DFT results

| formula | symmetry | functional | remark | formation enthalpy [eV per atom] |
|---|---|---|---|---|
| NbNi8 | No. 139 | PBEsol | - | -0.15 |
| Be2CdTe5Zn2 | No. 160 | SevenNet-l3i5 (machine-learned potential) | - | -0.40 |
| Co2IrSi3 | No. 123 | BLYP | doubtful: it includes the strain energy of another functional's geometry | 0.00 |
| Hg3Mg3Se5Te | No. 156 | vdW-DF3-opt1 | - | -0.67 |
| CdH5Na3 | No. 140 | MACE-MPA-0 (machine-learned potential) | - | -0.12 |
| MgPb2Sn2Se5 | Imm2 | TM | - | -0.63 |
| SSeSi | No. 24 | PET-MAD-S 1.6 (machine-learned potential) | - | -0.63 |
| ZnIn2O4 | R3m | r2SCAN+D4 | - | -1.74 |
| Ga2MgSSe2Te | No. 1 | r2SCAN+D3(BJ)-ATM | doubtful: it includes the strain energy of another functional's geometry | -0.88 |
| Sn2Ge3SiN8 | R3m | PET-OMat-S (machine-learned potential) | - | 0.02 |
| chalcopyrite MgP2Si | No. 122 | LDA | - | -0.43 |
| Hf2RuN3 | I4/mmm | PBEsol | - | -1.17 |
| Mg2NbPd3 | P4/mmm | N12 | - | -0.52 |
| ReSe2Te2W | No. 156 | r2SCAN+rVV10 | - | -0.14 |
| Nb8NiRu3 | C2/m | r2SCAN | - | -0.14 |
| TaV2Pd9 | P-3m1 | BLYP | doubtful: it includes the strain energy of another functional's geometry | -0.26 |